DFT results

crystal, space group, case, functional, ionization potential [eV]
Sr2As, I4/mmm, "(100) surface, 4.8 Å film", HSE, 2.21
RbCoBiCl6 (rubidium cobalt bismuth chloride), "P312, trigonal", "(11-20) slab, 13.4 Å thick layer", HISS, 8.02